{"compound": "o-HfO₂", "space_group": "Pca2₁", "system": "interstitial O (Oᵢ), charge -1, spin 1/2, about C1 symmetry, nucleus: O with 3 Hf at 2.01 to 2.22 Å, 3.93 Å from the atom with the most spin", "method": "r2SCAN on HSE06 geometries", "remark": "this charge is never the stable one; the electron may be partly the host's own; in a test radical the isotropic part was over 25% off the all-electron value", "isotropic ¹⁷O hyperfine coupling a [MHz]": -3.44, "axial ¹⁷O hyperfine coupling b (A∥ = a + 2b) [MHz]": -4.01}
{"compound": "gaseous MoH4", "system": "name: molybdenum tetrahydride", "method": "binary-encounter-Bethe (BEB) theory on Hartree-Fock orbitals with an ωB97M-V threshold", "remark": "not checked against measurements; Hartree-Fock's electronic state may differ from DFT's", "total electron-impact ionization cross section at 10 eV [Å²]": 0.0630, "total electron-impact ionization cross section at 12 eV [Å²]": 0.283, "total electron-impact ionization cross section at 15 eV [Å²]": 1.42, "total electron-impact ionization cross section at 20 eV [Å²]": 3.38, "total electron-impact ionization cross section at 30 eV [Å²]": 5.62, "total electron-impact ionization cross section at 50 eV [Å²]": 6.98}
{"compound": "amorphous mixed oxide of indium, gallium and zinc in the atomic proportions 4:1:1", "system": "In atom (bonded to 4 O; 3.28 Å from the defect) at an O vacancy holding one H (charge -1; as H on metal; the missing O was bonded to 2 In, 1 Ga and 1 Zn; nearest metals Zn at 1.8 Å, In at 1.8 Å, Zn at 2.5 Å, In at 2.7 Å and In at 3.5 Å)", "method": "r2SCAN", "remark": "not checked against measurements; a learned potential made the glass; it may ionize in a larger cell; metals trap two of the electrons, and in HSE06 such forms are almost never as stable as charge +1; without the cell's charged background, about 0.2 eV higher per unit of positive charge; with the core hole its sign may differ", "initial-state In 1s binding-energy shift (relative to its element's mean in the defect-free film) [eV]": 0.36, "initial-state In 1s binding-energy shift (relative to the same atom without the defect) [eV]": -0.01}
{"compound": "the gas-phase ion-pair formation e⁻ + IrH2Cl2 → IrH2Cl⁺ + Cl⁻ + e⁻", "method": "PBE0-D3(BJ)//ωB97X-D3(BJ)", "remark": "not checked against measurements", "thermochemical threshold energy at 0 K [eV]": 9.02}
{"compound": "an O vacancy in amorphous In-Ga oxide (In:Ga = 3:1)", "system": "180-atom sample no. 1", "method": "HSE06 (relaxed in HSE06) + transition-state theory with r2SCAN prefactors", "remark": "a learned potential made the glass; not checked against measurements", "log10 of the defect's diffusivity in cm²/s (charge +2, at 100 °C)": -19.8, "log10 of the defect's diffusivity in cm²/s (charge +2, at 200 °C)": -16.1, "log10 of the defect's diffusivity in cm²/s (charge +2, at 300 °C)": -13.6, "log10 of the defect's diffusivity in cm²/s (charge +2, at 400 °C)": -11.9}
{"compound": "TiN(111) + 1 ML O (next-layer N sites) + 1/3 ML H (on O)", "system": "tricarbonyl(cycloheptatriene)molybdenum adsorbed, cell footprint 0.93 nm²", "method": "r2SCAN+rVV10", "remark": "not checked against measurements", "molecular adsorption energy (negative if bound) [eV]": -0.99}
{"compound": "interstitial H in amorphous In-Ga-Zn oxide (In:Ga:Zn = 1:1:2)", "system": "162-atom sample no. 7", "method": "HSE06 (relaxed in HSE06)", "remark": "a learned potential made the glass; not checked against measurements; the RPA puts such levels lower in energy; corrected for the glass's own relaxation", "transition level below conduction band (+1/-1, between each charge's most stable site, counting only the hydride at -1) [eV]": -0.72, "transition level below conduction band (+1/-1, between each charge's most stable site) [eV]": -0.48}
{"compound": "Cu", "space_group": "Fm3̄m", "system": "(111) coherent twin boundary, stretched by 3% perpendicular to the plane, with the work term for that constant stress included", "method": "r2SCAN", "remark": "rough", "expansion normal to the fault [Å]": 0.00}
{"compound": "heavily bismuth-doped SiGe (F-43m, 1.5×10²¹ dopant atoms/cm³ on 6.25% of the silicon sites)", "system": "ordered-alloy model without spin-orbit coupling, periodic arrangement of neutral dopant atoms, undoped bulk r2SCAN cell dimensions", "method": "HSE06 on r2SCAN geometries", "remark": "not checked against measurements", "Fermi level above the conduction band edge (undoped host with as many electrons in rigid bands) [eV]": 0.370, "density of states at the Fermi level (undoped host with as many electrons in rigid bands) [per eV per cm³]": 6.8e+21}
{"compound": "amorphous mixed oxide of indium, gallium and zinc in the atomic proportions 3:1:2", "system": "In atom (bonded to 5 O at 2.12 to 2.18 Å), pristine, quenched model 7", "method": "HSE06 on r2SCAN geometries", "remark": "such values missed their lab check, which had only other elements; a learned potential made the glass", "quadrupole coupling C_Q of ¹¹⁵In [MHz]": 181}
{"compound": "zinc-blende GaAs", "space_group": "F-43m", "system": "vacancy of Ga, charge 0, spin 3/2, about C3v symmetry, nucleus: As with 3 Ga at 2.46 Å, with the most spin", "method": "r2SCAN on HSE06 geometries", "remark": "the isotropic part lacks core polarization; in a test radical the isotropic part was over 25% off the all-electron value", "isotropic ⁷⁵As hyperfine coupling a [MHz]": 109, "axial ⁷⁵As hyperfine coupling b (A∥ = a + 2b) [MHz]": 58.4}
{"compound": "amorphous mixed oxide of indium, gallium and zinc in the atomic proportions 5:1:3", "system": "O atom (bonded to 2 In and 2 Zn; 3.22 Å from the defect) at an O vacancy holding one H (charge -1; as H on metal; the missing O was bonded to 1 Ga and 2 Zn; nearest metals In at 1.6 Å, In at 1.8 Å, Zn at 1.9 Å, Zn at 3.5 Å and In at 3.6 Å)", "method": "r2SCAN", "remark": "not checked against measurements; a learned potential made the glass; it may ionize in a larger cell; metals trap two of the electrons, and in HSE06 such forms are almost never as stable as charge +1; without the cell's charged background, about 0.2 eV higher per unit of positive charge; with the core hole its sign may differ", "initial-state O 1s binding-energy shift (relative to its element's mean in the defect-free film) [eV]": 0.25, "initial-state O 1s binding-energy shift (relative to the same atom without the defect) [eV]": 0.00}
{"compound": "OH⁻ attack on the germanium model cluster GeH(GeH₃)₂-H in water with cleavage of the Ge–H bond", "system": "explicit solvation by 4 extra waters, 1 molar etchant, direct channel, not via an adduct", "method": "ωB97M-V/C-PCM//B3LYP-D4", "remark": "this method missed its lab check; the change with temperature is unreliable; ωB97M-V's barriers for Ge and SiGe are far above those from measured etch rates", "log10 of the Eyring rate per bond in s⁻¹ (80 °C, 1 mol/L of etchant)": -7.3}
{"compound": "gas-phase abstraction Ru(cymene)(tmm) + CH3 → Ru(cyclo[C(C(CH3)2)CHCHC(CH3)CHCH])(tmm) + CH4", "system": "cymene: p-cymene, tmm: trimethylenemethane", "method": "r2SCAN-D4//ωB97X-D3(BJ)", "remark": "the same calculation in ωB97M-V missed its lab check on activation energies", "activation enthalpy at 298 K (from separated reactants, doublet path) [kJ/mol]": 16.5}
{"compound": "H-elimination step cyclo[C(CHCH)CCHCHCH]* → cyclo[C(CCH)CCHCHCH]* + H* on an Ir(211) slab", "method": "harmonic transition-state theory on optB88-vdW//rev-vdW-DF2", "remark": "the same calculation in rev-vdW-DF2 missed its lab check on barriers", "log10 of the forward rate constant in s⁻¹ (200 °C)": 6.4, "log10 of the forward rate constant in s⁻¹ (300 °C)": 7.7, "log10 of the forward rate constant in s⁻¹ (400 °C)": 8.5, "log10 of the backward rate constant in s⁻¹ (300 °C, per site at unit coverages)": 4.3}
{"compound": "otherwise H-covered Si(001)-2×1", "system": "reaction PH2* + H* → PH* + H2(g) (elimination from an adsorbed fragment; the group's H leaves with the other site's H) at the two atoms of one dimer (Ge-PH2 and Ge-H), 2.36 nm² cell", "method": "r2SCAN+rVV10", "H-H distance at the transition state (a bond that the reaction forms) [Å]": 0.78, "P-H distance at the transition state (a bond that the reaction breaks) [Å]": 2.34, "Ge-H distance at the transition state (a bond that the reaction breaks) [Å]": 2.45, "lower bound on the transition state's imaginary frequency [cm-1]": 282}
{"compound": "Ta", "space_group": "Im3̄m", "system": "substitutional Ti (Ti_{Ta})", "method": "r2SCAN", "Bader charge of Ti [e]": 1.05, "magnetic moment of Ti [μB]": 0.0, "relaxation volume [Å³]": -0.9, "shortest Ti-Ta distance [Å]": 2.87}
{"compound": "amorphous Ga-Zn-O (Ga:Zn = 2:1) containing one interstitial N₂ molecule", "system": "Q = 0, molecular N₂ configuration, N–metal coordination number 0 for both atoms", "method": "r2SCAN", "remark": "a learned potential made the glass", "N-N bond length [Å]": 1.094, "highest harmonic wavenumber of the defect's atoms, with the host held [cm-1]": 2406, "mean Bader charge of that N [e]": -0.03}
{"compound": "monoclinic (P21/c) ZrO2", "system": "clamped to the polar phase's (101) plane at +1% biaxial strain, in its own lowest orientation", "method": "r2SCAN", "remark": "not checked against measurements", "mean static permittivity (at fixed strain)": 23.6, "static permittivity normal to the film (at fixed strain, with its long axis in the film's plane and its twofold axis at about 45° to the film's normal)": 24.0, "mean optical permittivity": 5.03, "lowest principal static permittivity (at fixed strain)": 19.7, "middle principal static permittivity (at fixed strain)": 23.9, "highest principal static permittivity (at fixed strain)": 27.2}
{"compound": "silicon nitride wet-etch step in which H2O cleaves the Si-N bond of the model cluster Si(NHSiH₃)₂(NH₂)-NH₂ in aqueous solution", "system": "3 additional explicit water molecules, pure water, associative mechanism", "method": "ωB97M-V/SMD//B3LYP-D4", "remark": "this method missed its lab check; the change with temperature is unreliable; ωB97M-V's Si-N barriers are far below those from measured etch rates", "Gibbs energy barrier at 80 °C (largest rise from the reactants or any minimum reached first) [kJ/mol]": 91.2, "log10 of the Eyring rate per bond in s⁻¹ (80 °C, in pure water)": -0.6, "Gibbs energy barrier at 160 °C (largest rise from the reactants or any minimum reached first) [kJ/mol]": 105.0, "log10 of the Eyring rate per bond in s⁻¹ (160 °C, in pure water)": 0.3}
{"compound": "elementary step Al(CH₃CH(CH₂)CH₃)3F* → Al(CH₃CH(CH₂)CH₃)3* + F* over the Al–Ir-terminated (110) surface of IrAl", "method": "rev-vdW-DF2", "remark": "the barrier may be far too high, as the path may not begin at the reactant's lowest pose", "Al-F distance in the transition state (breaking bond) [Å]": 2.56, "magnitude of the transition state's imaginary frequency (rigid slab) [cm-1]": 71, "net Bader charge on the adsorbate in the transition state [e]": -0.73, "zero-point correction to the forward barrier [eV]": -0.18}
{"compound": "Al–F bond cleavage in adsorbed AlF on Mo(321), leaving Al* and F*", "method": "rev-vdW-DF2", "Al-F distance in the transition state (breaking bond) [Å]": 2.45, "magnitude of the transition state's imaginary frequency (rigid slab) [cm-1]": 109, "net Bader charge on the adsorbate in the transition state [e]": -0.12, "zero-point correction to the forward barrier [eV]": -0.02}
{"compound": "β-Ga₂O₃", "space_group": "C2/m", "system": "Li–C complex (Liᵢ–C_{O}), most stable geometry for each charge state", "method": "DD-r2SCAN", "remark": "not checked against measurements", "relaxation volume (charge -1, Fermi level at the valence band top) [Å³]": 14.4, "relaxation volume (charge -1, Fermi level at the conduction band bottom) [Å³]": 7.2, "slope of the formation energy with tensile biaxial strain in the (001) plane (charge -1, Fermi level at the valence band top) [meV/%]": -295, "slope of the formation energy with tensile strain under uniaxial stress along [100] (charge -1, Fermi level at the valence band top) [meV/%]": -157}
{"compound": "the reaction cyclo[C(CH2CH3)(SiI)CHCHCHCH]* → (EtCp)* + SiI* on Si-terminated IrSi(011) (axes b < a < c)", "method": "RPBE//rev-vdW-DF2", "remark": "not checked against measurements; an adsorbate has partly split", "reaction energy (each species adsorbed separately) [eV]": -0.14}